LDA predicts that Ni2ReTe6 (P-31m) has a bulk modulus of 64 GPa.